formula	symmetry	case	lab value	method	result
Cd$_3$HgS$_4$	Pmm2	-	-	evGW0@r2SCAN	calculated minimum direct band gap 1.615 eV
CuAgSn6	R-3	-	-	DFT (PBEsol)	ρ 7.666 g/cm^3; mean NN distance 2.646 Å; lattice constant a 6.559 Å; unit-cell edge length c 15.41 Å; ⟨d⟩ from the Ag site to its 6 NNs 2.802 Å
hexagonal LiO	P63/mmc	-	-	DFT-LDA	electron effective mass m* 0.95 m_e
cubic Laves phase ScNi$_2$	-	at 5 GPa	-	AM05	density of electronic states g(E) within roughly 0.2 eV on either side of the Fermi level 0.675 states/eV per atom
Mg$_2$SnS$_4$	I-42m	-	Mg2SnS4 (orthorhombic, Pnma): band gap 2.05 eV (approximate)	B1WC	calculated E$_g$ 3.59 eV
tetraiodomethane	I-42m	-	-	r2SCAN+D3(BJ)	average volume per atom 37.4 Å³/atom
Ti$_3$Si$_5$C$_8$	P3m1	-	-	MACE-MPA-0 (machine-learned potential)	Voigt–Reuss–Hill shear modulus 84.44 GPa; polycrystalline Young's modulus (Hill) 218.7 GPa; elastic stiffness c11 325.6 GPa; elastic stiffness c12 144.2 GPa; elastic stiffness c13 103.8 GPa; elastic stiffness c33 263.4 GPa
TaTi3C4	Pm-3m	on the lattice of Hf3TaC4	-	PET-MAD-S 1.6 (machine-learned potential)	longitudinal wave velocity of the polycrystalline aggregate 7.271 km s⁻¹; S-wave velocity of the polycrystalline material 4.590 km s⁻¹; Debye temperature from elastic constants 655.5 K
CoAg	R-3m	-	-	optB86b-vdW+SOC	net spin moment 0.83 μB/atom
Mn2Ge	P63/mmc	-3% uniaxial strain along [0001]	-	mBEEF	net spin moment 2.08 μB/atom
Ba$_3$SnS$_4$	P4/mmm	-	-	WC	calculated minimum direct band gap 0.944 eV
CrMoB$_8$	Pmn2$_1$	at 8 GPa	-	SevenNet-0 (machine-learned potential)	average volume per atom 7.8 Å³/atom
RhAg$_3$Cu$_4$	I4/mmm	-	-	MACE-MPA-0 (machine-learned potential)	Voigt–Reuss–Hill shear modulus 35.02 GPa; polycrystalline Young's modulus (Hill) 95.47 GPa; elastic stiffness c11 165.8 GPa; elastic stiffness c12 74.85 GPa; elastic stiffness c13 111.2 GPa; elastic stiffness c33 122.2 GPa
C$_5$FeO$_5$	C2/c	at 6 GPa	-	DFT-LDA	calculated E$_g$ 3.35 eV
LaCoAs	I4$_1$md	-	-	DFT (PBEsol)	min. optical phonon freq. at Γ (imag. as negative) 65.16 cm-1
BaSrNH	Cm	+2% (010) biaxial strain, out-of-plane dimension fixed	-	DFT (PBEsol)	strain energy 3.899 meV/atom; avg. in-plane stress (+ = tension) 1.601 GPa